InNiBi(110) slab (F4̄3m, #216), 4.5 Å film by DFT (PBEsol) => density of states within about 0.2 eV of the Fermi level 0.515 states/eV per atom
CrB-type MnB(100) slab, 5.8 Å film by HSE06 hybrid DFT => density of states within about 0.2 eV of the Fermi level 0.271 states/eV per atom, spin polarisation near the Fermi level 6.07 %, largest spin moment on one atom 3.805 μB
Ti₃Co₂Cu₃(101̄0) slab (P6̄2m, #189), 11.2 Å film by r2SCAN+rVV10 => density of states within about 0.2 eV of the Fermi level 0.833 states/eV per atom
SrPtIn (P-62m), (10-10) surface, 13.1 Å film by r2SCAN+SOC (remark: doubtful) => density of states within about 0.2 eV of the Fermi level 0.524 states/eV per atom
Co₃Ni (P6₃/mmc, #194) by DFT (PBEsol) => density of states within about 0.2 eV of the Fermi level 0.665 states/eV per atom, spin polarisation near the Fermi level -51.50 %, largest spin moment on one atom 1.668 μB
Pd2NiTe6 (C2/m), (010) surface, 6.0 Å film by r2SCAN meta-GGA => density of states within about 0.2 eV of the Fermi level 0.440 states/eV per atom
Rh₅Cu(110) slab (C2/m, #12), 10.2 Å film by DFT (PBEsol) => density of states within about 0.2 eV of the Fermi level 1.711 states/eV per atom
Y₄Au₅In (P4/mmm, #123) by r2SCAN meta-GGA => density of states within about 0.2 eV of the Fermi level 0.553 states/eV per atom
ZrCoZn (P-62m) by DFT (PBEsol) => density of states within about 0.2 eV of the Fermi level 0.896 states/eV per atom, shear modulus (Hill average) 39.91 GPa, Young's modulus (Hill average) 110.1 GPa, elastic constant C11 195.0 GPa, elastic constant C12 131.2 GPa, elastic constant C13 139.9 GPa
TaPtS₂Se₂ (Cm, #8), 2D form, 4 layers by HSE06+D3(BJ) => density of states within about 0.2 eV of the Fermi level 0.485 states/eV per atom
NiAs-type IrSn (P6₃/mmc, #194) by r2SCAN+rVV10 => density of states within about 0.2 eV of the Fermi level 0.370 states/eV per atom, mean Fermi velocity 8.451 10⁵ m/s
Sc₂RuNi(110) slab (Fm3̄m, #225), 8.9 Å film by r2SCAN+rVV10 => density of states within about 0.2 eV of the Fermi level 0.651 states/eV per atom
Ti₄C₃Bi(112̄0) slab (R3̄m, #166), 7.9 Å film by DFT-LDA => density of states within about 0.2 eV of the Fermi level 0.674 states/eV per atom
BaMgAu₂Zn₂(101̄0) slab (P3̄m1, #164), 11.7 Å film by optB88-vdW (remark: doubtful) => density of states within about 0.2 eV of the Fermi level 0.427 states/eV per atom
TaPt(110) slab (Cmcm, #63), 5.4 Å film by r2SCAN meta-GGA => density of states within about 0.2 eV of the Fermi level 0.877 states/eV per atom
Mn₂Rh₃Ge, (010)-oriented film, about 13 Å thick (on the ordered crystal's own axes), with Re for the outermost Mn by r2SCAN meta-GGA => density of states within about 0.2 eV of the Fermi level 0.493 states/eV per atom, spin polarisation near the Fermi level 45.14 %, largest spin moment on one atom 4.057 μB